Task: estimate the HISS result for Ca6S2OCl6 in P-31m (remark: doubtful: it includes the strain energy of another functional's geometry).
Answer: energy of mixing from Ca2SCl2 and Ca2OCl2 in the P-3m1 structure 35.10 meV/atom